DFT results

Crystal; Space group; Theory; Result; expt.
cobalt mercury selenocyanate (HgCo(SeCN)4); I-4, tetragonal; DFT-r2SCAN; "mass density 3.64 g/cm^3; energy above the lowest-energy combination of other phases 357 meV per atom; cohesive energy of the solid 4.39 eV per atom"; -
PbTiO3; R-3; r2SCAN+rVV10; "mass density 6.62 g/cm^3; energy above the lowest-energy combination of other phases 47 meV per atom; cohesive energy of the solid 5.87 eV per atom"; PbTiO3 (P4mm): density = 7.9 g/cm³ (single crystal)
Rb3Mn2Fe2S6; C2/m; DFT-r2SCAN; "mass density 3.35 g/cm^3; energy above the lowest-energy combination of other phases 39 meV per atom; cohesive energy of the solid 3.86 eV per atom"; -
MnCoNi2B4; Pmm2, orthorhombic; DFT-r2SCAN; "mass density 7.16 g/cm^3; energy above the lowest-energy combination of other phases 32 meV per atom; cohesive energy of the solid 5.54 eV per atom; DOS(E_F) 0.36 per eV per atom"; -